We ran rev-vdW-DF2 on cyclo[CH(CH2CH3)CH2CH2CH2CH2CH2]* → cyclo[C(CH2CH3)CH2CH2CH2CH2CH2]* + H* on Ru(0001) (remark: not checked against measurements) and found that its reaction energy at infinite separation of the adsorbed species is 0.09 eV.
We ran r²SCAN+rVV10 on the reaction Mo(cht)(CO)3 → C10H7MoO3* + H* (by C-H scission; Mo(cht)(CO)3 = tricarbonyl(cycloheptatriene)molybdenum) at a full inhibitor layer of trimethoxy(propyl)silane (bound by Si(nPr)(OMe)3 → SiC5H13O2* + CH2O* + ½ H2; 2.0 per nm²) on bare W(110) surface (in-plane cell area 1.48 nm²) (remark: not checked against measurements; a product has no bond to the surface, and might desorb; the inhibitors move aside, over an unknown barrier) and found that its final-state energy with products adsorbed, relative to reactants at infinite separation is -0.57 eV.
When Al(CH3)_ads + H_ads → Al_ads + CH4_ads on the (110) surface of molybdenum is calculated with rev-vdW-DF2 (remark: this method puts whole depositions too far uphill), the reaction energy at infinite separation of the adsorbed species is 0.69 eV.
We ran RPBE//rev-vdW-DF2 on CCHCHCCHC* dissociation into CCHCHC* and CHC* on O-precovered Rh(111) (6.0 O/nm²) (slab cell with a surface area of 1.01 nm²) (remark: not checked against measurements) and found that its reaction energy at infinite separation of the adsorbed species is 1.15 eV.
We ran r²SCAN+rVV10 on the reaction F* + aniline → NHPh* + HF on amorphous HfO2 with 6.7 F per nm² (1.19 nm² cell) (remark: not checked against measurements; one patch of a glass that a learned potential made; the slab has a lower form) and found that its final-state energy with products adsorbed, relative to reactants at infinite separation is -0.20 eV, its E(separated products) − E(separated reactants) is 0.96 eV and its desorption energy of the gaseous by-product is 1.17 eV.
When the reaction CHCHC* → C2H2* + C* on Si-terminated hexagonal MoSi2(10-11) is calculated with r²SCAN+rVV10//rev-vdW-DF2 (remark: not checked against measurements), the reaction energy at infinite separation of the adsorbed species is 0.08 eV.
We ran RPBE//rev-vdW-DF2 on the reaction Ta(N(CH3)2)* → Ta(CH3NCH2)* + H* on Si-terminated TaSi2(10-12) (remark: this method puts whole depositions too far uphill) and found that its reaction energy at infinite separation of the adsorbed species is 0.32 eV.
When the reaction CH2N(a) → HCN(a) + H(a) on δ-Ni2Si(100), Ni termination, b < a < c axis convention is calculated with r²SCAN+rVV10//rev-vdW-DF2 (remark: not checked against measurements), the reaction energy at infinite separation of the adsorbed species is 0.18 eV.